Computed values

Q: What does PBE give for V₃GeTe₅Se (space group Fmm2) (+4.5% shear strain between [010] and [001])?
A: The nearest-neighbor distance averaged over all atoms is 2.699 Å, the minimum first-shell coordination distance d_min of Ge is 2.702 Å and the distance from germanium to the furthest atom in its first coordination sphere is 3.032 Å.

Task: estimate the r2SCAN result for Mg2CdPb (space group F-43m) (on the lattice of Li2CdPb).
Answer: nearest-neighbor distance averaged over all atoms 2.991 Å and average Mg-site bond length (8 nearest neighbors) 2.991 Å

Q: What does PBEsol give for Ba2ZrTe4 (space group I4/mmm) (-2.4% biaxial strain in the (001) plane, other dimensions held)?
A: The nearest-neighbor distance averaged over all atoms is 2.930 Å, the minimum first-shell coordination distance d_min of Zr is 2.686 Å and the distance from zirconium to the furthest atom in its first coordination sphere is 2.910 Å.

Q: What does PBEsol give for MgGeN₂ (space group R3̄m) (+2% biaxial strain in the (0001) plane, other dimensions held)?
A: The nearest-neighbor distance averaged over all atoms is 2.106 Å, the minimum first-shell coordination distance d_min of N is 2.067 Å and the distance from nitrogen to the furthest atom in its first coordination sphere is 2.226 Å.

Task: estimate the PBEsol result for a sheet of SnSe (on the lattice of GeSe).
Answer: nearest-neighbor distance averaged over all atoms 2.721 Å, vertical distance between the top and bottom atoms 3.401 Å and average Sn-site bond length (5 nearest neighbors) 2.875 Å

Task: estimate the PBE result for TaLaO₄ (space group Cmc2₁) (+1.2% shear strain between [100] and [010]).
Answer: nearest-neighbor distance averaged over all atoms 2.038 Å, minimum first-shell coordination distance d_min of La 2.387 Å and distance from lanthanum to the furthest atom in its first coordination sphere 3.070 Å

Q: What does PBE give for AlWN2 (space group Imm2) (on the lattice of VWN2)?
A: The nearest-neighbor distance averaged over all atoms is 2.120 Å and the average Al-site bond length (6 nearest neighbors) is 2.142 Å.

Task: estimate the r2SCAN result for Hg₃Pb₃STe₅ (space group Pmmm) (on the lattice of Pb3Sn3STe5).
Answer: nearest-neighbor distance averaged over all atoms 3.139 Å and average Hg-site bond length (6 nearest neighbors) 3.191 Å

Task: estimate the LDA result for AlGeSiO₆ (space group P2) (+1.6% biaxial strain in the (001) plane, other dimensions held).
Answer: nearest-neighbor distance averaged over all atoms 1.672 Å, minimum first-shell coordination distance d_min of Ge 1.733 Å and distance from germanium to the furthest atom in its first coordination sphere 1.757 Å

Task: estimate the PBE result for Sn2STe (space group P4/mmm) (on the lattice of Pb2STe).
Answer: nearest-neighbor distance averaged over all atoms 3.157 Å and average Sn-site bond length (6 nearest neighbors) 3.157 Å

Task: estimate the PBEsol result for a sheet of ZrSe₂.
Answer: nearest-neighbor distance averaged over all atoms 2.674 Å, vertical distance between the top and bottom atoms 3.159 Å, a 3.737 Å and average Se-site bond length (3 nearest neighbors) 2.674 Å

Q: What does PBEsol give for LaCu2In (space group Fm-3m) (-4.5% uniaxial strain along [111], other dimensions held)?
A: The nearest-neighbor distance averaged over all atoms is 2.772 Å, the minimum first-shell coordination distance d_min of In is 2.743 Å and the distance from indium to the furthest atom in its first coordination sphere is 2.938 Å.

Task: estimate the PBE result for MgZnF4 (space group I41/amd) (on the lattice of CdZnF4).
Answer: nearest-neighbor distance averaged over all atoms 2.285 Å and average Mg-site bond length (8 nearest neighbors) 2.282 Å

Q: What does PBEsol give for MoTa₃O₆ (space group R3) (+1% uniaxial strain along [0001], other dimensions held)?
A: The nearest-neighbor distance averaged over all atoms is 2.098 Å, the minimum first-shell coordination distance d_min of Mo is 2.125 Å and the distance from molybdenum to the furthest atom in its first coordination sphere is 2.154 Å.

Q: What does PBEsol give for Zn3HgS3Se (space group Pm) (on the lattice of Cd3HgS3Se)?
A: The nearest-neighbor distance averaged over all atoms is 2.527 Å and the average Zn-site bond length (4 nearest neighbors) is 2.525 Å.

Task: estimate the PBEsol result for ordered Ba₀.₅Sr₀.₅HfO₃ (space group Cmmm) (+1.5% uniaxial strain along [100], other dimensions held).
Answer: nearest-neighbor distance averaged over all atoms 2.221 Å, minimum first-shell coordination distance d_min of Ba 2.801 Å and distance from barium to the furthest atom in its first coordination sphere 3.115 Å